[r²SCAN] Tl₂Ag₅O₆ (P-31m, #162): theoretical VBM–CBM gap = 0.00 eV
[r2SCAN+U] Cr₈PaSn₈As₇O₄₈ (C2, #5): average volume per atom = 10.6 Å3/atom
[r²SCAN] Ba3Bi4O12 (Im-3m): formation energy of the most stable exchange antisite pair = 3.05 eV
[r²SCAN] V₂Tc₂Si (I4/mmm, #139): mean formation energy of a set of vacancies = 2.44 eV
[r²SCAN] BeAl₂SiN₄ (Pmn2₁, #31), neutral nitrogen-site vacancy, N-rich conditions: defect formation energy = 6.04 eV
[the study of doping limits (r2SCAN+rVV10, against HSE06's band edges)] OsSbAs (Pmn2₁, #31): p-type Fermi-level pinning energy above the valence-band maximum = -0.37 eV, n-type doping limit below the CBM = -0.25 eV
[r2SCAN+rVV10] Cs₂SnTe₄ (P-1, #2): formation energy per atom = -0.74 eV atom⁻¹
[r²SCAN] MgRe₂N₄ (Pnnm, #58), elements: metals: formation energy of the most stable exchange antisite pair = 7.44 eV